{"compound": "AlLuY₂O", "space_group": "P4/mmm", "method": "MS0", "DOS within ~0.2 eV of EF [states/eV per atom]": 0.602}
{"compound": "CuO", "space_group": "P4₂/mmc", "system": "+2.4% [001] uniaxial strain", "method": "SCAN", "DOS within ~0.2 eV of EF [states/eV per atom]": 0.549, "mean Fermi velocity ⟨vF⟩ [10⁵ m/s]": 3.034}
{"compound": "PtRuMoTa", "space_group": "Pmmm", "method": "DFT-PBEsol", "DOS within ~0.2 eV of EF [states/eV per atom]": 0.730, "mean Fermi velocity ⟨vF⟩ [10⁵ m/s]": 5.698, "G_Hill [GPa]": 138.9, "modulus of elasticity (Hill average) [GPa]": 359.6, "isotropic Poisson ratio (VRH)": 0.294, "longitudinal acoustic velocity (polycrystalline average) [km/s]": 5.501}
{"compound": "Ti4IrAu", "space_group": "P4/mmm", "method": "r2SCAN-L", "DOS within ~0.2 eV of EF [states/eV per atom]": 0.494}
{"compound": "Zn₂AgTa", "space_group": "P4mm", "system": "constrained to the TaCuZn₂ lattice", "method": "DFT-r2SCAN", "DOS within ~0.2 eV of EF [states/eV per atom]": 0.278, "mean Fermi velocity ⟨vF⟩ [10⁵ m/s]": 7.750, "orientationally averaged unscreened plasma frequency [eV]": 5.779, "basal-plane Drude plasma energy ħω_p [eV]": 6.261, "unscreened plasma frequency along c [eV]": 4.667, "(ρλ)_avg over directions [10⁻¹⁶ Ω m²]": 12.34}
{"compound": "TaNbCo3Cu", "space_group": "R3m", "method": "rev-vdW-DF2", "DOS within ~0.2 eV of EF [states/eV per atom]": 1.235}
{"compound": "Ru₂NbGe", "space_group": "Fm-3m", "system": "constrained to the HfRu₂Ge lattice", "method": "DFT (LDA)", "DOS within ~0.2 eV of EF [states/eV per atom]": 1.506, "mean Fermi velocity ⟨vF⟩ [10⁵ m/s]": 1.838}
{"compound": "SnNi₆W", "space_group": "P4/mmm", "method": "DFT-r2SCAN", "DOS within ~0.2 eV of EF [states/eV per atom]": 0.908}
{"compound": "CaAlLaAg", "space_group": "P4mm", "system": "on the lattice of CaMgLaAg", "method": "DFT-PBEsol", "remark": "doubtful", "DOS within ~0.2 eV of EF [states/eV per atom]": 0.709, "mean Fermi velocity ⟨vF⟩ [10⁵ m/s]": 2.499}
{"compound": "NbWTa₂C₄", "space_group": "Cmmm", "method": "OFR2", "DOS within ~0.2 eV of EF [states/eV per atom]": 0.348}
{"compound": "PdTaS₂", "space_group": "P-6m2", "system": "constrained to the VPdS₂ lattice", "method": "DFT-PBEsol", "DOS within ~0.2 eV of EF [states/eV per atom]": 0.390, "mean Fermi velocity ⟨vF⟩ [10⁵ m/s]": 4.451, "orientationally averaged unscreened plasma frequency [eV]": 3.931, "basal-plane Drude plasma energy ħω_p [eV]": 4.040, "unscreened plasma frequency along c [eV]": 3.704, "(ρλ)_avg over directions [10⁻¹⁶ Ω m²]": 16.01}
{"compound": "NiRuW₂", "space_group": "Pmm2", "system": "+1% [001] uniaxial strain", "method": "DFT-r2SCAN", "remark": "doubtful: the average over energy may be far from the value at the Fermi level itself, and can even change the other way", "DOS within ~0.2 eV of EF [states/eV per atom]": 0.889}